Simulation summary

r2SCAN+rVV10 predicts that an isolated slab of 6 cation layers cut parallel to the (100) plane of β-Ga$_{2}$O$_{3}$ (space group C2/m) (indexed on a 12.2 × 3.0 × 5.8 Å cell, 2×1 cell, bare, doped with 1 Sn for Ga and 1 N for O per 35 Å² cell, dopants in the second cation layer) (remark: not checked against measurements) has an average effective coordination number (ECN) of tin atoms of 5.9, an average bond length around tin of 2.069 angstrom, an average q$_{Bader}$(Sn) of 2.50 e, a mean cation CN of N of 4, an average bond length around nitrogen of 1.960 angstrom and an average q$_{Bader}$(N) of -1.59 e.